Simulation summary

Ge(100)-(2×1):H,SH in which every dimer carries one SH and one H and every SH sits on the same side of the row, etch step (*Ge)2(*GeH)Ge(SH) + HBr(g) → (*Ge)2GeBr(SH) + *GeH2 (HBr breaking the Ge-Ge dimer bond), site Ge coordinated initially by S (2.26 Å) plus Ge (2.45, 2.46, 2.50 Å), 1.28 nm² surface cell by r2SCAN+rVV10 => ZPE correction to the activation energy from the adsorbed state -0.07 eV, ZPE correction to the transition-state energy (vs. separated reactants) -0.03 eV, ZPVE correction to the adsorption energy before reaction 0.04 eV, ZPE(product) − ZPE(separated reactants) 0.06 eV
low-cristobalite SiO₂(101) carrying 4.9 single (Q³) SiOH groups per 100 Å², reaction O-WF5* + Me2NNH2 → O-WF4(NHNMe2)* + HF (co-reactant's ligand exchange; following O-H* + WF6 → O-WF5* + HF; the grafted W is bonded to one O of the surface), 1.63 nm² supercell by r2SCAN+rVV10 => ZPE correction to the activation energy relative to the adsorbed state -0.16 eV, ZPE correction to the TS energy (relative to separated reactants) -0.13 eV, ZPE contribution to the adsorption energy of the intact reactant 0.03 eV, ΔZPVE from isolated reactants to isolated products -0.13 eV
slab of Si(110) whose top-layer atoms are each capped with one H, etch step (*Si)(*SiH)2Si• + CF3I(g) → (*Si)(*SiH)2SiI + CF3(g) (the dangling bond taking I from CF3I), 1.25 nm² surface cell by r2SCAN+rVV10 (remark: the saddle may be that of another motion) => zero-point energy correction to the barrier relative to the adsorbed reactant 0.00 eV, zero-point energy correction to the TS energy with respect to the isolated reactants 0.00 eV